Calculated properties

r2SCAN-D4//ωB97X-D3(BJ) run on homogeneous gas reaction MoF5 + SiH3 → MoF4 + SiH3F (abstraction route) (remark: the same calculation in ωB97M-V missed its lab check on transition metals' reaction enthalpies) finished: ΔrH(298 K) = -183.7 kJ/mol
DFT-PBEsol run on Pt monomer on Al(111) (remark: the same calculation in r2SCAN+rVV10 missed its lab check on barriers) finished: adatom migration barrier for hopping in the most favorable direction = 0.067 eV, Ea for exchange with a surface atom = 0.427 eV